{"compound": "Y3NpH8", "space_group": "Pm-3m", "method": "PBEsol", "remark": "not the ground state", "mixing enthalpy with respect to Fm-3m NpH2 and Fm-3m YH2 [meV atom⁻¹]": 2.380, "polycrystalline Poisson's ratio ν (Hill average)": 0.263, "longitudinal sound velocity v_l (polycrystalline) [km s⁻¹]": 4.968, "polycrystalline transverse sound velocity [km s⁻¹]": 2.818, "elastic Debye temperature θ_D [K]": 413.9}